With r2SCAN+rVV10, we obtain for Cd2CaAs2 (P-3m1) a shear modulus of 34 GPa and a Young's modulus of elasticity of 85 GPa.
Calculations on CoZrGe (P4/nmm) (nonmagnetic calculation) with r²SCAN yield a shear modulus of 92 GPa and a Young's modulus of elasticity of 232 GPa.
With r2SCAN+U+rVV10, we obtain for MnK2Cl4 (Fd-3m) (remark: the magnetic order is undecided) a largest site-resolved magnetic moment of 4.37 μ_B, a saturation magnetization of 0.00 T and an energy of the lowest non-ferromagnetic order relative to the ferromagnetic state of 0.0 meV per magnetic atom.
Calculations on B2O3-II with GGA-PBE yield a theoretical minimum direct energy gap of 8.62 eV.
Calculations on Co3Fe4Ge (R-3m) with GGA-PBE yield a total magnetic moment per atom of 1.8 μ_B/atom.
With G0W0 from r2SCAN, we obtain for PdK2O2 (Immm) (start: r²SCAN) a G0W0-corrected r2SCAN minimum direct band gap of 3.95 eV and a G₀W₀/r²SCAN gap difference E_g(direct) − E_g(fundamental) of 0.28 eV.
Calculations on FeGaO2(OH)2 (Fdd2) with r2SCAN+U yield a maximum altermagnetic splitting ΔE_max of 0.30 eV, an avg. altermagnetic splitting ΔE_avg of 0.077 eV and an energy by which the lowest altermagnetic ordering is favored over its best non-AM competitor of 49.3 meV per magnetic atom.
Calculations on CaBaCl4 (P212121) with r2SCAN+rVV10 yield a theoretical E_g of 5.9 eV.
Calculations on PbNaRb3O4 (P-1) with r²SCAN yield a volume per atom of 21 Å3/atom.
Experiment gives CuS (P63/mmc) a cohesive energy of 668 kJ/mol (heats of formation). Experiment gives CuS (hexagonal, P63/mmc) a density of 4.6 g/cm³ (298 K). Calculations on orthorhombic CuS (Cmcm) with r²SCAN yield a ρ of 4.74 g/cc, an E_coh per atom of 3.71 eV/atom and a density of states at the Fermi level of 0.28 per eV per atom.
With r²SCAN, we obtain for Nb2Fe3Ni3O12 (P1) a formation energy from the elements of -1.9 eV/atom.
Calculations on CsFeS2O8 (P-3) with r2SCAN+U yield a bulk modulus B of 29 GPa.